Calculated properties

- Co2FeAl (Cmmm), Cmmm order with 67% unlike pairs: MS2 (remark: doubtful: it includes the strain energy of another functional's geometry) energy relative to the Cmmm order with 50% unlike pairs -19.63 meV/atom